Simulation summary

Within RPBE//rev-vdW-DF2, the Langmuir–Hinshelwood step Si2H6* + Cl* → SiH3SiH2* + HCl* on Cl-precovered (8.9 Cl per nm²), Si-terminated Mo3Si(110) (supercell area of 1.35 nm²) (remark: not checked against measurements; an adsorbed state may be short-lived; the layer rearranges into a higher form than its reference, and a lower one may exist) is found to have a reaction energy (each species adsorbed separately) of 0.74 eV.
Within PBEsol on r2SCAN geometries, Au on Mo's site in amorphous Mo2C (mean over sites) (remark: not checked against measurements; a learned potential made the glass; some hops end in hardly any well; sites were chosen for an easy hop of the host's atom) is found to have a barrier to hop into a neighbouring Mo vacancy of 0.24 eV.
Within rev-vdW-DF2, WOCl4 adsorbed on Si-terminated tetragonal WSi2(112) precovered with 4.8 CH3 per nm² (supercell area of 1.24 nm²) (remark: includes a transfer of charge that depends on the cell, and is probably overstated) is found to have a net Bader charge on the adsorbate of -0.45 e, a work function change on adsorption of 1.31 eV and a highest harmonic wavenumber of the adsorbate of 982 cm-1.
Within DFT-r2SCAN, C on O's site with added H near the interface of amorphous Al2O3 on bixbyite In2O3(001) (2.5 Å into the bixbyite In2O3 from interface 1) (remark: one site in one model; includes a wider rearrangement of the stack; not checked against measurements) is found to have a binding energy (positive if bound) relative to a free H atom (charge +2 before and after) of 1.35 eV.
Within binary-encounter-Bethe (BEB) theory on G0W0 levels//ωB97X-D3(BJ), gaseous Al(SiH3)Cl2 (name: dichloro(silyl)aluminium) (remark: not checked against measurements) is found to have a total electron-impact ionization cross section at 12 eV of 0.219 Å², a total electron-impact ionization cross section at 15 eV of 2.18 Å², a total electron-impact ionization cross section at 20 eV of 6.01 Å², a total electron-impact ionization cross section at 30 eV of 10.8 Å², a total electron-impact ionization cross section at 50 eV of 14.0 Å² and a total electron-impact ionization cross section at 70 eV of 14.2 Å².
Within r2SCAN+rVV10//rev-vdW-DF2, HfCpCl3 adsorbed on Hf/N-terminated HfN(100) (remark: the same calculation in rev-vdW-DF2 missed its lab check on binding energies) is found to have a harmonic free energy of adsorption at 10 Pa (200 °C) of -2.54 eV, a harmonic free energy of adsorption at 10 Pa (300 °C) of -2.23 eV and a harmonic free energy of adsorption at 10 Pa (400 °C) of -1.93 eV.
Ag at the Σ11(113)[1-10] STGB in bcc Mo (solute in place of Mo, solute density per area 3.04 nm⁻²) was studied in LAK + Landauer transport (remark: the same calculation in r2SCAN missed its lab check on pure metals' clean boundaries; may not be converged), where its specific resistance added to the clean boundary's equals 0.266 fΩ m², its specific resistance equals 1.18 fΩ m², its mean electron reflection probability equals 58.0 % and its Landauer conductance per area equals 0.4934 ×10¹⁵ S/m².
A defect pair of a magnesium-for-hafnium substitution and a fluorine-for-oxygen substitution in ordered Hf0.5Zr0.5O2 (Pc) (polar orthorhombic phase, Hf and Zr in alternate (001) planes, charge 0, spin 1/2, on the O site with 1 Hf and 2 Zr at a mean 2.11 Å, about C1 symmetry, nucleus: O with 1 Hf at 2.00 Å, 1 Zr at 2.10 Å and 1 Mg at 2.16 Å, 2.63 Å from the atom with the most spin) was studied in DFT-HSE06 (remark: this charge is never the stable one), where its principal ¹⁷O hyperfine value (smallest in size) equals -1.37 MHz, its principal ¹⁷O hyperfine value (middle in size) equals -1.64 MHz, its principal ¹⁷O hyperfine value (largest in size) equals -26.6 MHz and its core-polarization part of the isotropic ¹⁷O hyperfine coupling equals 6.86 MHz.